tausonite (SrTiO$_{3}$), P = 7.5 GPa
functional: WC
m$_{e}$*: 0.54 m0
expt.: SrTiO3 (Pm-3m): electron mass 1.3 m_e (density-of-states, degenerate n-type, Schottky barrier tunnelling)